Calculated properties

Ba2LuTaO6 (space group Fm-3m), electrons by r²SCAN + SOC => S at carrier concentration 1e+18 cm⁻³ and T = 300 K -537 μV K⁻¹, S at carrier concentration 1e+19 cm⁻³ and T = 300 K -342 μV K⁻¹, S at carrier concentration 1e+20 cm⁻³ and T = 300 K -169 μV K⁻¹, S at carrier concentration 1e+21 cm⁻³ and T = 300 K -70 μV K⁻¹
Heusler ScPd2In (space group Fm-3m) by r²SCAN => mean Sc on-site force constant 105 N/m, mean Pd on-site force constant 63 N/m, mean In on-site force constant 119 N/m
Na₅Hf₂F₁₃ (space group C2/m) by r²SCAN => ε(0) 6.3
Tl₂SnF₆ (space group P-3m1), holes in the valence band by HSE06 + SOC => S at carrier concentration 1e+18 cm⁻³ and T = 900 K 885 μV K⁻¹, S at carrier concentration 1e+19 cm⁻³ and T = 900 K 687 μV K⁻¹, S at carrier concentration 1e+20 cm⁻³ and T = 900 K 488 μV K⁻¹, S at carrier concentration 1e+21 cm⁻³ and T = 900 K 288 μV K⁻¹
CsGdSiS₄ (space group P2₁2₁2₁), T/K = 300 by r²SCAN+rVV10 => median mean free path Λ of thermal energy carriers 14 nm, median group velocity vg of the heat carriers 1.6 km s⁻¹, median relaxation time of heat-carrying phonons 8.7 ps
As2O3 (space group P21) by r²SCAN+rVV10 and r²SCAN (remark: signs depend on the cell's orientation) => piezoelectric modulus e34 0.00 C m⁻², piezoelectric modulus e36 -0.04 C m⁻²
NiO2 (space group R-3m) by r²SCAN+U + SOC (remark: The undoped crystal's own electrons and holes change the coefficient by 10 μV/K or more up to 10¹⁸ per cm³ at 900 K, and the second set's often at heavier doping and lower temperature too. Those values hang on the gap, and on giving electrons and holes the same relaxation time. HSE06 gives these bands a gap of 2.56 eV) => ni(900 K) 7.6e+16 per cm³
SrCa₂SnTe₄ (space group P2/m) by r²SCAN+rVV10 (remark: without LO-TO splitting) => top zone-centre optical mode 197 cm^-1